Computed values

Hf at the Cd position (Hf_Cd) in wurtz-stannite Ag₂CdSiS₄ (1 out of 4) was studied in HSE06 (remark: doubtful: it includes the strain energy of another functional's geometry), where its substitutional energy equals 0.9 eV.
Within r2SCAN, Mg at the Co position (Mg_Co) in full-Heusler FeCo₂Ge (1 out of 16) (remark: doubtful) is found to have an electron spin polarization in an energy window around EF of -5.58 %.
Within rVV10, a neutral Mo vacancy (next to 3 Se and 3 Te) in TaMoSe2Te2 (P3m1) (36-atom cell) is found to have a mean density of states in a window of roughly ±0.4 eV centred on EF of 0.701 states/eV per atom and an electron spin polarization in an energy window around EF of -0.60 %.
A neutral C vacancy defect (Vac_C) in Ge₅Si₂C (Cm) (supercell of 32 atoms) was studied in HSE06, where its mean density of states in a window of roughly ±0.4 eV centred on EF equals 0.137 states/eV per atom.
Within vdW-DF-cx, the (110) surface of inverse Heusler Mn2CoGe (F-43m) (4.0 Å film) is found to have a mean density of states in a window of roughly ±0.2 eV centred on EF of 0.771 states/eV per atom and a largest local spin magnetic moment μ_spin of 3.809 Bohr magnetons.
Within PET-OMat-S (machine-learned potential), Fe3Co2Si3 (Cmmm) (remark: doubtful: the cell and its end members may not have kept one structure) is found to have an energy of mixing ΔE_mix (reference states: Fe₅Si₃ and Co₅Si₃, both in space group Cmmm) of 14.01 meV atom⁻¹.
Neutral antisite Ga on the Rh sublattice (Ga_Rh) in LaRhGa₃ (I4mm) (25-atom simulation cell, with respect to the elemental phases) was studied in PBEsol, where its defect formation enthalpy ΔHf equals 0.3 eV.
Within MACE-MPA-0 (machine-learned potential), Fe4Al3 (I4/mmm) is found to have an elastic tensor component C44 of 105.4 GPa, a νH of 0.280, a speed of sound (longitudinal, polycrystalline) of 6.104 km/s, an aggregate shear-wave velocity VS of 3.373 km/s and an elastic Debye temperature θD of 480.2 K.
Te substituting for As (site 1 of 3) in Al5NAs3Sb (Cm) (1 in 18) was studied in r2SCAN, where its substitutional energy equals 0.7 eV.
Within GAM, As at the S position (As_S) in KScS₂ (R-3m) (1 out of 14) is found to have a substitutional energy of 3.3 eV.
Within PET-OMat-S (machine-learned potential), Be2AsN3 (Cmc21) is found to have an E_f of -0.6 eV per atom.
Within HSE06, Ca₃Pd₂Ag (P4/mmm) is found to have a mean density of states in a window of roughly ±0.4 eV centred on EF of 0.328 states/eV per atom.